Calculated properties

Task: estimate the r²SCAN ΔSCF on r²SCAN+rVV10 geometries result for a surface Zn atom (bonded to 3 O, and to N of the adsorbate; 1.1 Å below the adsorbate-free surface's top heavy atom) beside the adsorbed product of the step O-H* + Ga(NMe2)3 → O-Ga(NMe2)2* + HNMe2 on ZnO(0001) (wurtzite, hydroxylated, 5.6 bridging OH/nm²) (at a coverage of 0.92/nm²) (remark: its lab check passed, but had no case like this; the slab has an unscreened polarization field; the slab's own field lowers the top's lines by roughly 0.2 eV against the substrate's; the product may have lower forms).
Answer: initial-state component of the Zn 2p3/2 binding energy shift with respect to the substrate line 0.20 eV

Q: What does HISS give for interstitial H in zinc-blende GaP in F-43m (net spin 0 μB at charge +1 and 1 μB at charge 0, in a metastable form at charge 0) (remark: one charge is never the lowest (negative U); such values missed their lab check)?
A: The emission bandwidth at 0 K for electron capture by a center of charge +1 is 0.11 eV and the 0 K emission peak width (FWHM) for capture of a VBM hole by the 0 charge state is 0.28 eV.

Task: estimate the HSE06 on r²SCAN geometries result for a Ga atom (bonded to 5 O; 3.32 Å from the defect) at interstitial H (charge -1; as a hydroxyl; nearest metals Ga at 2.4 Å, Zn at 2.5 Å, Ga at 2.8 Å, In at 2.8 Å and Zn at 3.0 Å) in amorphous phase of In-Ga-Zn-O with 1:4:1 cation stoichiometry (remark: such values missed their lab check; a learned potential made the glass; metals trap two of the electrons, and in HSE06 such forms are almost never as stable as charge +1).
Answer: quadrupole interaction constant C_Q of the ⁷¹Ga nucleus -12.7 MHz

Q: What does r²SCAN with semicore states give for the 30 In atoms in amorphous phase of In-Ga-Zn-O with 5:1:6 cation stoichiometry (quenched sample no. 6, free of defects) (remark: such values missed their lab check, which had only other elements; a learned potential made the glass)?
A: The average magnitude of the ¹¹⁵In quadrupole coupling constant C_Q over all In atoms is 209 MHz, the site-averaged magnitude of the ¹¹⁵In NMR quadrupolar coupling C_Q (17 sites with 5 O in the first coordination shell) is 230 MHz and the site-averaged magnitude of the ¹¹⁵In NMR quadrupolar coupling C_Q (13 sites with 6 O in the first coordination shell) is 181 MHz.

Q: What does r²SCAN on HSE06 geometries give for Mg_B-O_N in h-boron nitride (at the measured lattice, charge -1, spin 1/2, about Cs symmetry, nucleus: N with 3 B at 1.43 to 1.45 Å, 4.11 Å from the atom with the most spin, mean of 2 alike) (remark: in a test radical the isotropic part was over 25% off the all-electron value)?
A: The isotropic hyperfine parameter A_iso of ¹⁴N is 0.69 MHz and the nitrogen-14 anisotropic hyperfine parameter (A∥ − a)/2 is 0.13 MHz.

Task: estimate the r²SCAN+rVV10 result for the reaction P(SiH3)3(g) → P(SiH3)2* + SiH3* (dissociative adsorption) at neighbouring atoms of two dimers in one row (bare Si and bare Si) on otherwise hydrogen-terminated Si(001) 2x1 surface (surface supercell of 2.36 nm²).
Answer: zero-point energy correction to the activation energy from the adsorbed state -0.03 eV, ΔZPE of the transition state relative to the separated reactants -0.01 eV, ΔE_ZPE of adsorption, prior to reaction 0.02 eV and ZPE contribution to the overall reaction energy, from the separated reactants to the product 0.01 eV

Task: estimate the LDA on r²SCAN+rVV10 geometries result for a polar Pca2_1 ZrO2(111) slab between the (0001) faces of two ruthenium electrodes shorted together (6 cation planes thick, hcp Ru strained to fit the film, abrupt single-domain model, polarization counted from cubic fluorite, with 1/2 O removed and 1/2 N added for each outermost cation at its top interface, polarized toward the top interface) (remark: not checked against measurements).
Answer: out-of-plane electric field in the film (negative when opposite to the polarization) -0.7 MV/cm

Q: What does PBEsol on rescaled r²SCAN geometries give for helium interstitial migration in titanium monoaluminide in P4/mmm (remark: not checked against measurements; run without spin, though r2SCAN would give the crystal moments)?
A: The activation barrier for 3D migration neglecting zero-point vibrational energy is 0.28 eV and the 3D diffusion barrier with r2SCAN zero-point correction is 0.25 eV.

Task: estimate the HISS result for Au_Ti in antiferrodistortive strontium titanium oxide (spin-polarized, total moment 0 μB at charge state -1 and 1 μB at charge state -2) (remark: one charge is never the lowest (negative U); depends on the cell's size; may include a distortion of the host itself; such barriers missed their lab check, and real ones can be far lower).
Answer: ΔE_b for electron capture, q = -1 (classical, from potential energy curves along the configuration coordinate) 0.02 eV, Marcus barrier for electron capture in charge state -1 0.02 eV, classical h⁺ capture barrier (CCD curve crossing, q_initial = -2) 0.59 eV and Marcus barrier height for hole trapping at the defect with charge -2 0.41 eV

Task: estimate the binary-encounter-Bethe (BEB) theory on G0W0 levels//ωB97X-D3(BJ) result for gaseous Rh(CO)(PMe3) (name: carbonyl(trimethylphosphine)rhodium) (remark: not checked against measurements).
Answer: 8 eV total electron ionisation (EI) cross-section 0.342 Å², 10 eV total electron ionisation (EI) cross-section 1.61 Å², 12 eV total electron ionisation (EI) cross-section 3.14 Å², 15 eV total electron ionisation (EI) cross-section 5.65 Å², 20 eV total electron ionisation (EI) cross-section 10.9 Å² and 30 eV total electron ionisation (EI) cross-section 18.1 Å²

Q: What does DD-r²SCAN give for Sb_Ga in beta-gallia in C2/m (Ga site type: 6 × O at mean 2.00 Å, spin polarization 1 μB at q = +1 and 0 μB at q = 0) (remark: one charge is never the lowest (negative U))?
A: The ΔQ (+1/0) is 2.43 amu^½ Å and the maximum atomic displacement between charge states +1 and 0 is 0.24 Å.

Task: estimate the r²SCAN on HSE06 geometries result for Ag_Mg in periclase (magnesium monoxide) (charge +1, spin 1, about Oh symmetry).
Answer: total spin population on the Ag atoms 0.75 electrons, total spin population on the Mg atoms 0.01 electrons and total spin population on the O atoms 1.23 electrons